[ωB97M-V//r²SCAN+rVV10] H2Se/α-cristobalite SiO2(101), surface groups: 2.4 OSiMe3 nm⁻² + 2.4 OH nm⁻², coverage 0.61 × 10¹⁴ cm⁻², molecular state (remark: not checked against measurements; one of several forms of this termination): adsorbate binding energy E_b (more negative = stronger binding) = -0.44 eV